Compound	Symmetry	Case	Functional	Remark	Result	experiment
NaMnSb	P4/nmm	-1% [100] uniaxial strain	PBEsol	-	net spin moment 0.00 Bohr magnetons per atom	-
ordered Sn0.6Ge0.4S2	P-3m1	-0.8% (0001) biaxial strain	rVV10	-	lowest zone-center optical phonon frequency (negative if imaginary) 16.21 cm^-1	-
CaMg2Te3	Cmcm	-	PBEsol	-	aggregate shear-wave velocity VS 1.562 km s⁻¹; Debye temperature ΘD from the average sound velocity 162.7 K	-
AlAsSiSe	P3m1	-	PET-MAD-S 1.6+D3(BJ) (machine-learned potential)	-	modulus of rigidity (Hill average) 23.82 GPa; modulus of elasticity (Hill average) 58.62 GPa; C11 119.6 GPa; C12 28.86 GPa; C13 12.22 GPa; C33 37.16 GPa	-
YGaAl2N4	Cm	-	TASK	-	harmonic average of the effective mass of holes over crystal directions 1.590 m0	-
IrPt2	Immm	-	r2SCAN	-	density of states N(E) averaged over approximately EF ± 0.2 eV 1.570 states/eV per atom; avg. Fermi velocity vF 3.831 10⁵ m/s	-
SrCa2F6	P-31m	-	vdW-DF-cx	-	C33 55.77 GPa; C44 32.44 GPa; ν (Hill average) 0.329; longitudinal wave speed cL in a polycrystal 5.404 km s⁻¹; aggregate shear-wave velocity VS 2.726 km s⁻¹; Debye temperature ΘD from the average sound velocity 356.9 K	-
CsC	Immm	-	HSE06	-	theoretical minimum direct band gap 4.154 eV	-
Be2Si2PSb3	C2	-	r2SCAN	-	cell volume per atom 22.3 A^3/atom	-
Ta6AgSn	Pm-3	-	MS-PBEl	-	enthalpy of formation 0.10 eV/atom	-
TiFeCoSi	F-43m	-	PBEsol	without LO-TO splitting	highest Γ-point phonon frequency 336 cm^-1	-
Ti2MoRu	Fm-3m	-	optB88-vdW+SOC	-	density of states N(E) averaged over approximately EF ± 0.2 eV 0.991 states/eV per atom	-
In5GaN5As	P3m1	-	PBEsol	-	K0 113 GPa	-
MgGeAs2	I-42d	at 4.5 GPa	HSE06	-	theoretical bandgap energy 1.72 eV	-
Mg2PbSnS4	P2/m	-	r2SCAN	without LO-TO splitting	highest Γ-point phonon frequency 273 cm^-1	-
ordered Li2S0.5Se0.5	P4/mmm	-	PBEsol	-	lowest zone-center optical phonon frequency (negative if imaginary) 153.1 cm^-1; ε∞ (isotropic average) 4.202; long-wavelength index of refraction (isotropic average) 2.050; optical birefringence (extraordinary minus ordinary) 0.001	-
TiRu3RhAl3	Amm2	-	BLYP	-	cell volume per atom 14.3 A^3/atom	-
Sb6O8S	R-3	-	SevenNet-0 (machine-learned potential)	-	K0 22 GPa	-
lonsdaleite germanium	-	[0001]–[11-20] shear strain: +4.5%	GFN1-xTB (tight binding)	-	lowest zone-center optical phonon frequency (negative if imaginary) 48.38 cm^-1	-
HfVB4	Pmma	2/2 SL	PBEsol	-	K0 271 GPa	-
Ba4Po3S	Pm-3m	-	PBEsol	-	conduction-band effective mass 0.35 m0	-
RuPb	Pm-3m	-	r2SCAN+SOC	-	avg. Fermi velocity vF 5.260 10⁵ m/s	-
ZrRhPdAu	Pmmm	-	HSE06	-	cell volume per atom 16.2 A^3/atom	-
HgGa4As4Se	R3m	-	HSEsol+SOC	-	theoretical bandgap energy 0.70 eV	-
rutile tin dioxide	P4_2/mnm	+2% (100) biaxial strain	r2SCAN	-	lattice parameter c 3.272 Å; ρ 6.775 g/cm^3; mean nearest-neighbour (NN) spacing 2.062 Å; minimum distance from O to its nearest neighbors 2.062 Å; maximum first-shell O–neighbour separation r_max 2.090 Å; out-of-plane strain normal to (100) -2.540 %	unstrained SnO2 (cassiterite, P42/mnm): density 6.95 g/cm³ (single crystal); unstrained SnO2 (rutile, P42/mnm): a = 4.74, c = 3.19 Å
Ge3As4	P-43m	-	PET-OMat-S (machine-learned potential)	-	cell volume per atom 24.2 A^3/atom	-
LaCdSi	Cmcm	-	HSE06	-	cell volume per atom 25.0 A^3/atom	-
Nb8Ag	I4/mmm	+1% biaxial strain in the (001) plane	r2SCAN	-	lattice parameter a 9.868 Å; lattice parameter c 3.356 Å; ρ 8.650 g/cm^3; mean nearest-neighbour (NN) spacing 2.836 Å; minimum distance from Ag to its nearest neighbors 2.907 Å; maximum first-shell Ag–neighbour separation r_max 3.356 Å	-
CsAuMnTe2	Cmme	-	PBEsol	not the ground state	Debye temperature ΘD from the average sound velocity 108.7 K	-
HfTaPt10	C2/m	-	r2SCAN+D3(BJ)	-	density of states N(E) averaged over approximately EF ± 0.4 eV 0.700 states/eV per atom	-
Ti2W3C2N3	P-6m2	-	SCAN	-	density of states N(E) averaged over approximately EF ± 0.2 eV 0.509 states/eV per atom	-
Ga5P3Se3	Pmm2	-	PET-OMAD-S (machine-learned potential)	-	modulus of rigidity (Hill average) 31.48 GPa; modulus of elasticity (Hill average) 78.77 GPa; ν (Hill average) 0.251; longitudinal wave speed cL in a polycrystal 4.510 km s⁻¹; aggregate shear-wave velocity VS 2.601 km s⁻¹; Debye temperature ΘD from the average sound velocity 306.8 K	-